Calculated properties

With DFT (PBEsol), we obtain for the band of the bend of OH bonded to two Hf and Mo (the higher in wavenumber of 2 such; one mode per cell) at the reacting site before the step O-H* + O-MoO2Cl* → (O)2MoO2* + HCl (earlier: MoO2Cl2 binds at O-H and loses Cl as HCl) on hydroxylated monoclinic HfO2(001) (bridging OH density 7.6 nm⁻²) (in-plane cell area of 1.1 nm²) (remark: not checked against measurements; rough, from few k-points) a per-cell infrared absorption intensity summed over x and y in the surface plane of 100 km/mol.
With rev-vdW-DF2, we obtain for the band of the antisymmetric deformation of CH3 bonded to O (2 modes per cell) at the reacting site before the step OMe* + H* → MeOH (earlier: MeOH dissociates at a bond to H) on uncovered (111) face of rhodium (in-plane cell area of 1.0 nm²) (remark: not checked against measurements) an IR intensity per cell with the field normal to the surface of 0.0 km/mol.
Calculations on the band of the bend of OH bonded to Si (mixed with the Si-O stretch of OH bonded to Si; motion of the slab's own bonds; one mode per cell) at the reacting site before the step O-SiMe3* + ZrCp(NMe2)3 → O-Zr(C5H5)(NMe2)2* + SiMe3(NMe2) (earlier: SiMe3(NMe2) binds at O-H and loses NMe2 as HNMe2) on α-cristobalite SiO2(101) surface with 4.9 single silanol groups per nm² (in-plane cell area of 1.6 nm²) with DFT (PBEsol) (remark: not checked against measurements) yield an IR intensity per cell with the field normal to the surface of 5.2 km/mol.
Calculations on the band of the O-H stretch of OH bonded to Al (one mode per cell) at the reacting site before the step O-H* + SiMe3(NMe2) → O-SiMe3* + HNMe2 on hydroxylated α-Al2O3(1-102) with terminal and bridging OH densities of 4.1 and 4.1 nm⁻² (in-plane cell area of 1.2 nm²) with rev-vdW-DF2 (remark: not checked against measurements) yield an IR intensity per cell with the field normal to the surface of 15 km/mol.
With rev-vdW-DF2, we obtain for the band of the bend of CH bonded to two C and Ir (mixed with the C-C stretch of CH bonded to two C and Ir; the 5th highest in wavenumber of 6 such; 4 modes per cell) at the reacting site after the step RuCp2 → Ru(C5H5)* + C5H5* on Ir(111) with 0.25 ML of O in fcc hollows, (2×2) (in-plane cell area of 1.0 nm²) (remark: not checked against measurements; the product may have lower forms) an IR intensity per cell with the field normal to the surface of 0.1 km/mol.
Calculations on the band of the As-H stretch of AsH2 bonded to Ge (the lower in wavenumber of 2 such; one mode per cell) at the reacting site after the step AsH3(g) → AsH2* + H* (at neighbouring atoms of two dimers in one row (bare Ge and bare Ge)) on pristine Si(001)(2×1) (in-plane cell area of 2.4 nm²) with r2SCAN+rVV10 (remark: not checked against measurements; the product may have lower forms) yield an IR intensity per cell with the field normal to the surface of 1.1 km/mol.
With rev-vdW-DF2, we obtain for the band of the bend of CH bonded to two C and two W (mixed with the C-C stretch of CH bonded to two C and W; one mode per cell) at the reacting site after the step aniline → NHPh* + H* (aniline dissociates at a bond to H) on uncovered (110) face of tungsten (in-plane cell area of 1.1 nm²) (remark: not checked against measurements; the product may have lower forms) an IR intensity per cell with the field normal to the surface of 5.6 km/mol.
With DFT (PBEsol), we obtain for the band of the rock of NH2 bonded to Si (mixed with the bend of CH bonded to two C and Ru; 2 modes per cell) at the reacting site after the step N-H* + RuCp2 → N-Ru(C5H5)* + CpH on (0001) surface of β-Si3N4 bearing 6.0 NH2 and 6.0 NH per square nanometer (in-plane cell area of 1.5 nm²) (remark: not checked against measurements; the product may have lower forms; rough, from few k-points) a per-cell infrared absorption intensity summed over x and y in the surface plane of 280 km/mol.
With r2SCAN+rVV10, we obtain for the band of the Si-O stretch of OH bonded to Hf and Si (2 modes per cell) at the reacting site after the step O-H* + HfCl4 → O-HfCl3* + HCl on fully OH-covered Si-face 4H-SiC(0001) surface (one OH on each surface Si) (in-plane cell area of 1.0 nm²) (remark: not checked against measurements; an idealized termination; the product may have lower forms) an IR intensity per cell with the field normal to the surface of 25 km/mol.
With DFT (PBEsol), we obtain for the band of the antisymmetric Mo-N stretch of NH2 bonded to two Mo (2 modes per cell) at the reacting site after the step N2H4 → NH2* + NH2* (N2H4 dissociates at its N-N bond) on uncovered (110) face of molybdenum (in-plane cell area of 1.1 nm²) (remark: not checked against measurements; the product may have lower forms) an IR intensity per cell with the field normal to the surface of 0.0 km/mol.
With rev-vdW-DF2, we obtain for the band of the C-H stretch of CH3 bonded to C (one mode per cell) at the reacting site after the step Hf(NEtMe)4 → Hf(NEtMe)3* + NEtMe* on Ge(100)-p(2×2) (clean, buckled dimers) (in-plane cell area of 1.3 nm²) (remark: not checked against measurements; the product may have lower forms) an IR intensity per cell with the field normal to the surface of 8.4 km/mol.
With r2SCAN+rVV10, we obtain for the band of the symmetric stretch of H bonded to Ru and Si (mixed with the antisymmetric stretch of H bonded to Ru and Si; 2 modes per cell) at the reacting site before the step SiH2Cl* → SiH2* + Cl* (earlier: SiH2Cl2 dissociates at its bond to Cl) on uncovered (0001) face of ruthenium (in-plane cell area of 1.0 nm²) (remark: not checked against measurements; two H had left the Si atom beforehand, which the equation doesn't show) an IR intensity per cell with the field normal to the surface of 15 km/mol.
With r2SCAN+rVV10, we obtain for the band of the scissor of CH2 bonded to C and Zn (one mode per cell) at the reacting site after the step O-H* + ZnEt2 → O-ZnEt* + C2H6 on a-InGaZnO4 surface at a coverage of 6.9 OH/nm² (in-plane cell area of 1.2 nm²) (remark: not checked against measurements; one small patch, and a learned potential made the glass; noisy force constants; the product may have lower forms) an IR intensity per cell with the field normal to the surface of 0.8 km/mol.
Calculations on the band of the skeletal bend at Mo bonded to Cl, N and two O (one mode per cell) at the reacting site after the step N-H* + MoO2Cl2 → N-MoO2Cl* + HCl on TiN(111) with a full layer of NH in place of the next N layer (in-plane cell area of 0.9 nm²) with DFT (PBEsol) (remark: not checked against measurements; an idealized termination; the product may have lower forms) yield an IR intensity per cell with the field normal to the surface of 0.8 km/mol.
Calculations on the band of the Si-H stretch of SiH3 bonded to Si (the higher in wavenumber of 2 such; 2 modes per cell) at the reacting site after the step Si2H6(g) → Si2H5* + H* (at the two atoms of one dimer (bare Si and bare Si)) on clean Si0.5Ge0.5(001) (2 × 1) (in-plane cell area of 2.5 nm²) with r2SCAN+rVV10 (remark: not checked against measurements; the product may have lower forms) yield an IR intensity per cell with the field normal to the surface of 48 km/mol.
Calculations on the band of the bend of NH bonded to Al and Hf (mixed with the bend of NH bonded to three Al; the higher in wavenumber of 2 such; one mode per cell) at the reacting site before the step N-H* + N-Hf(NH2)3* → (N)2Hf(NH2)2* + NH3 (earlier: HfCl4 binds at N-H and loses Cl as HCl, then NH3 replaces the grafted group's Cl with NH2, releasing HCl (three times)) on AlN(10-10), with one NH2 on each top Al and one H on each top N (0.9 nm² cell) with DFT (PBEsol) (remark: not checked against measurements; another conformer than in r2SCAN+rVV10) yield an IR intensity per cell with the field normal to the surface of 41 km/mol.
With DFT (PBEsol), we obtain for the band of the antisymmetric C-H stretch of CH3 bonded to Si (6 modes per cell) at the reacting site after the step SiMe3(NMe2) → SiMe3* + NMe2* on bare InP(110) (1.5 nm² cell) (remark: not checked against measurements; the product may have lower forms) an IR intensity per cell with the field normal to the surface of 6.4 km/mol.
With r2SCAN+rVV10, we obtain for the band of the bend of CH bonded to two C and Ru (mixed with the C-C stretch of CH bonded to two C and Ru; the highest in wavenumber of 6 such; 2 modes per cell) at the reacting site after the step RuCp2 → Ru(C5H5)* + C5H5* on bare Cu(111) (0.9 nm² cell) (remark: not checked against measurements; the product may have lower forms) an IR intensity per cell with the field normal to the surface of 0.0 km/mol.
With DFT (PBEsol), we obtain for the band of the bend of OH bonded to three La (the 2nd highest in wavenumber of 3 such; one mode per cell) at the reacting site before the step O-HfCl3* + H2O → O-HfCl2(OH)* + HCl (earlier: HfCl4 binds at O-H and loses Cl as HCl) on hydroxyl-covered (0001) facet of hexagonal-phase La2O3 (10.0 OH/nm²) (in-plane cell area of 1.2 nm²) (remark: not checked against measurements; one of several forms of this termination; less sure, as it couples to atoms that were held) an IR intensity per cell with the field normal to the surface of 24 km/mol.
Calculations on the band of the Hf-O stretch of OH bonded to Hf and In (mixed with the In-O stretch of OH bonded to Hf and In; one mode per cell) at the reacting site after the step O-H* + HfCl4 → O-HfCl3* + HCl on hydroxylated bixbyite In2O3(111) slab carrying 3.4 bridge-bonded OH per nm² (in-plane cell area of 1.8 nm²) with r2SCAN+rVV10 (remark: not checked against measurements; the product may have lower forms) yield an IR intensity per cell with the field normal to the surface of 6.8 km/mol.